First-principles data

We ran DFT (PBE) on HfNbO4 (No. 7) and found that its density of states N(E) averaged over approximately EF ± 0.4 eV is 0.419 states/eV per atom.
When Ir2NiCoAl8 (No. 21) is calculated with DFT (r2SCAN), the density of states N(E) averaged over approximately EF ± 0.4 eV is 0.440 states/eV per atom.